Ta4CN [C2/m], dilute Cr solute; PBEsol; heat of solution of Cr on Ta's site 0.78 eV; heat of solution of Cr on Ta's site at saturation 0.78 eV; change of volume by one atom of Cr on Ta's site -4.4 Å³